Computed values

According to r²SCAN, Lu$_3$Sc$_3$TaO$_{12}$ (space group R3, No. 146) has a volume of 12.0 Å³ per atom. At the PBEsol level, YNiAl (space group P$\bar{6}$2m, No. 189) shows a resistivity at 300 K of 42.6 μΩ cm.